{"formula": "tetragonal LuOI", "sg": "P4/nmm", "xc": "r2SCAN+rVV10", "enthalpy of formation [eV atom⁻¹]": -3.0}
{"formula": "ZnFeSn6O8", "sg": "F-43m", "xc": "r2SCAN+rVV10", "average volume per atom [Å^3/atom]": 15}
{"formula": "orthorhombic SrLaTi2O6 (strontium lanthanum titanium oxide)", "sg": "Imm2", "xc": "r2SCAN+U", "average volume per atom [Å^3/atom]": 12}
{"formula": "tetragonal ZnSiN2", "sg": "I-42d", "xc": "hybrid DFT (HSE06)", "calculated smallest valence-to-conduction band separation at the same k-point [eV]": 4.76}
{"formula": "cubic Fr2CdNiF6 (francium cadmium nickel fluoride)", "sg": "Fm-3m", "xc": "r2SCAN+U", "calculated VBM–CBM gap [eV]": 4.3}
{"formula": "AgBiS2", "sg": "R-3m", "lab value": "AgBiS2 (phase not stated): formation enthalpy -118.6 kJ/mol, or -0.3073 eV/atom (298 K, EMF)", "xc": "DFT (r2SCAN)", "enthalpy of formation [eV atom⁻¹]": -0.3}
{"formula": "monoclinic CoNb2O6 (cobalt niobium oxide)", "sg": "C2/c", "xc": "r2SCAN+U", "remark": "the magnetic order is undecided", "largest local moment [μ_B]": 2.61, "magnetization [T]": 0.33, "FM stabilisation energy against the most favourable competing order [meV per magnetic atom]": 0.0}
{"formula": "monoclinic FeCrO3 (iron chromium oxide)", "sg": "C2/m", "xc": "r2SCAN+U", "largest local moment [μ_B]": 3.70, "magnetization [T]": 0.00, "FM stabilisation energy against the most favourable competing order [meV per magnetic atom]": -152}
{"formula": "monoclinic Fe3O4F", "sg": "Cc", "xc": "DFT (r2SCAN)", "magnetic moment [μB/atom]": 0.0}
{"formula": "cubic Li2TlN (lithium thallium nitride)", "sg": "Fm-3m", "xc": "DFT (r2SCAN)", "magnetic moment [μB/atom]": 0.0}
{"formula": "YbBrF", "sg": "P4/nmm", "xc": "DFT (r2SCAN)", "ρ [g/cm^3]": 7.32, "signed distance to the hull of all other phases (positive above) [meV/atom]": -41, "cohesive energy [eV atom⁻¹]": 4.56}
{"formula": "tetragonal intermetallic Zr4Ru", "sg": "I4/m", "xc": "DFT (r2SCAN)", "average volume per atom [Å^3/atom]": 21}